Simulation summary

rhombohedral LaAlO3 (R-3c), N migration by the interstitial mechanism, path: the lowest for long-range travel, charge -1 by r²SCAN (remark: rough, as the host's stress is far from linear; a rival form or path lies close; it may have changed its form; not checked against measurements) => migration barrier at +1% strain under uniaxial stress along [100] in the most favourable orientation 1.175 eV